## regular O atom near the a-Al$_{2}$O$_{3}$/a-InGaZnO$_{4}$ interface, 0.2 Å into the amorphous InGaZnO4 from interface 1, total charge +1, reaction: O-H → H on another O, sought towards the channel's middle
HSE06 + transition-state theory with a kT/h prefactor results
remark: one path at one site in one model; not checked against measurements
log10 of the zero-point-corrected reverse rate per second (at 125 °C): 10.4
log10 of the zero-point-corrected reverse rate per second (at 400 °C): 11.7

## Zr adatom on free-standing graphene with a divacancy having 4 edge C atoms substituted by O, where it lands, in a periodic sheet of 70 atoms
r2SCAN+rVV10 results
work function (on the atom's side): 4.05 eV

## polar orthorhombic ZrO$_{2}$ (Pca2₁) with N on 3.12% of anion sites, charge-compensated by vacancies on 1.56% of O sites, (111) film at 0% biaxial strain, Zr32O61N2 cell, single domain, axis 1 the long one and 3 along the polarization as counted from fluorite
DFT-PBEsol results
remark: not checked against measurements
elastic constant C11: 364 GPa
elastic constant C22: 374 GPa
elastic constant C33: 374 GPa
elastic constant C23: 130 GPa
elastic constant C13: 116 GPa
elastic constant C12: 146 GPa

## CHCHCCO(a) → C$_{2}$H$_{2}$(a) + CCO(a) on the copper (111) surface
r2SCAN+rVV10//rev-vdW-DF2 results
remark: the same calculation in rev-vdW-DF2 missed its lab check
activation barrier from the adsorbed reactant: 1.23 eV

## MgCp2 adsorbed on fluorinated monoclinic ZrO2(-111), with 18.0 F per nm², coverage 0.75 per nm², intact
r2SCAN+rVV10 results
remark: partly dissociated, with a bond stretched by over 18%; the surface is metastable, as it has a lower form; a bond of the surface opens
shortest bond from adsorbate C to surface Zr: 2.43 Å
shortest bond from adsorbate Mg to surface F: 1.96 Å
largest change in Mg-C bond length on adsorption: 1.730 Å
largest change in C-C bond length on adsorption: -0.043 Å
largest change in C-H bond length on adsorption: 0.010 Å

## amorphous In-Ga-Zn-O (In:Ga:Zn = 4:1:1), Ga atom (bonded to 5 O at 1.86 to 2.13 Å) (the lower in coupling of 2 such), defect-free, quenched sample 4
LAK on r2SCAN geometries results
remark: such values missed their lab check; a learned potential made the glass
quadrupole coupling C_Q of ⁷¹Ga: 6.3 MHz

## the reaction ZnI2* → ZnI* + I* on Mo(110)
r2SCAN+rVV10//rev-vdW-DF2 results
remark: this method puts whole depositions too far uphill; a bond is so stretched that an adsorbate may be little more than its pieces
reaction energy (each species adsorbed separately): -0.41 eV

## pair of neutral Zn and Re atoms in vacuum, lowest electronic state found, head-on collision, by centre-of-mass energy
scalar-relativistic r2SCAN results
remark: not checked against measurements; lacks spin-orbit coupling, which matters here
distance of closest approach (at 1 eV): 2.078 Å
distance of closest approach (at 3 eV): 1.893 Å
distance of closest approach (at 10 eV): 1.632 Å
distance of closest approach (at 30 eV): 1.379 Å
distance of closest approach (at 100 eV): 1.105 Å

## BN (space group F-43m), vacancy of N next to interstitial H, in its lowest form at each charge
DFT-HSE06 results
remark: not checked against measurements
lowest principal value of the elastic dipole (positive if it expands the crystal) (charge 0): -7.1 eV
middle principal value of the elastic dipole (positive if it expands the crystal) (charge 0): -7.1 eV
highest principal value of the elastic dipole (positive if it expands the crystal) (charge 0): 24.7 eV

## a-HfO$_{2}$ surface prepared with 6.7 OH per nm² and then dosed to an uptake of 5.0 HCl per nm², 1.20 nm² cell
r2SCAN+rVV10 results
remark: a rebuilt layer, which a real surface needn't reach; one patch of a glass that a learned potential made
mean Bader charge (added Cl bonded to 1 Hf): -0.71 e
mean Cl-Hf bond length (added Cl bonded to 1 Hf): 2.710 Å

## overall reaction Mo(CO)6(g) + 2 SiH3CH3(g) = MoSi2(s) + 6 CO(g) + 2 H2(g) + 2 CH4(g)
ωB97M(2) with measured sublimation enthalpies and rev-vdW-DF2's formation energy of the solid results
remark: the same calculation in ωB97M-V missed its lab check
reaction enthalpy at 298 K: 0.87 eV

## reaction WSF$_{3}$(g) + e⁻ → WF$_{3}$⁺(g) + S⁻(g) + e⁻
r2SCAN-D4//ωB97X-D3(BJ) results
remark: not checked against measurements; a ground state's spin is unsure
thermochemical threshold energy at 0 K: 11.42 eV